With a hydrogen-like model (on r2SCAN+rVV10's band mass), we obtain for interstitial Mg in MgHgTe2 [R3m] (remark: a hydrogen-like estimate) a defect's donor level, below the conduction-band bottom of 0.01 eV and a defect's deepest level, from the nearer band edge of 0.03 eV.